{"formula": "RbSO3F", "sg": "Pnma", "xc": "r2SCAN meta-GGA", "mean Bader basin volume V_Bader of Rb [Å3]": 25.9, "mean Bader basin volume V_Bader of S [Å3]": 3.9, "mean Bader basin volume V_Bader of O [Å3]": 18.2, "mean Bader basin volume V_Bader of F [Å3]": 15.8}
{"formula": "VWPt6", "sg": "No. 187", "xc": "r2SCAN meta-GGA", "second-order elastic constant C11 [GPa]": 449, "second-order elastic constant C12 [GPa]": 193, "second-order elastic constant C13 [GPa]": 191, "second-order elastic constant C33 [GPa]": 441, "second-order elastic constant C44 [GPa]": 74.8}
{"formula": "NbNi6Zn", "sg": "P4/mmm", "xc": "r2SCAN meta-GGA", "4d-projected local density of states at the Fermi level per eV per niobium atom": 0.21, "3d-projected local density of states at the Fermi level per eV per nickel atom": 0.60, "3d-projected local density of states at the Fermi level per eV per zinc atom": 0.008}
{"formula": "TiBr2", "sg": "P63mc", "xc": "r2SCAN+U+rVV10", "average volume per atom [Å^3/atom]": 27}
{"formula": "Nb3CS3", "sg": "No. 11", "xc": "r2SCAN meta-GGA", "L* (CIELAB colour)": 77, "redness (a*)": -3, "CIELAB b*": 15, "chroma (C*ab)": 16}
{"formula": "Ba3Sc2NpO9", "sg": "No. 164", "xc": "r2SCAN shifted to the HSE06 gap", "direct absorption onset at α = 1 μm⁻¹ [eV]": 3.99, "calculated excess of the optical onset over the energy gap [eV]": 0.36, "direct absorption onset at α = 10 μm⁻¹ [eV]": 4.42, "direct absorption coefficient at 589 nm [per μm]": 0.00, "ideal solar cell efficiency η (thickness L = 0.5 μm, direct absorption) [%]": 0.0}
{"formula": "Y2HfTaN4", "sg": "P2/m", "xc": "r2SCAN meta-GGA", "VLT (10 nm film) [%]": 67, "spectral width of the indefinite-permittivity range [eV]": 0.00, "interband ε2 averaged over 800–2500 nm": 30}
{"formula": "HoMoO4Br", "sg": "P-1", "xc": "r2SCAN meta-GGA", "second-order elastic constant C11 [GPa]": 90.3, "second-order elastic constant C12 [GPa]": 14.4, "second-order elastic constant C13 [GPa]": 35.5, "second-order elastic constant C22 [GPa]": 130, "second-order elastic constant C23 [GPa]": 21.3, "second-order elastic constant C33 [GPa]": 118}
{"formula": "Ca2Ir4GeAs3", "sg": "No. 115", "xc": "r2SCAN meta-GGA", "number of 5d electrons per iridium atom in filled states": 8.1, "occupied Ir 5d band center relative to the Fermi level [eV]": -3.28, "number of 4s electrons per germanium atom in filled states": 1.5, "occupied Ge 4s band center relative to the Fermi level [eV]": -9.50, "number of 4p electrons per germanium atom in filled states": 2.9, "occupied Ge 4p band center relative to the Fermi level [eV]": -4.18}
{"formula": "La2Pd4Ga5", "sg": "No. 69", "xc": "r2SCAN meta-GGA", "mean Bader basin volume V_Bader of La [Å3]": 22.2, "mean Bader basin volume V_Bader of Pd [Å3]": 20.7, "mean Bader basin volume V_Bader of Ga [Å3]": 16.9}
{"formula": "PrNdO2(CN2)", "sg": "No. 156", "xc": "r2SCAN meta-GGA", "energy separation between the two highest valence bands [eV]": 0.00}
{"formula": "Ag2TcF7", "sg": "No. 15", "xc": "r2SCAN meta-GGA", "maximum integrated spin magnetization within an atomic sphere [μB]": 1.16}